First-principles data

At the RPBE + defect scattering theory level, a C_i center in trigonal Al3 Pt2 [P-3m1, trigonal] (remark: not checked against measurements) shows a direction-averaged residual resistivity per atomic percent in the dilute limit of 45.2 μΩ cm per at.%.